Simulation summary

## OsCaBaO6 (space group No. 143)
sX-LDA results
remark: doubtful: it includes the strain energy of another functional's geometry
mixing enthalpy with respect to P-3 Ca2OsO6 and P-3 Ba2OsO6: 31.89 meV atom⁻¹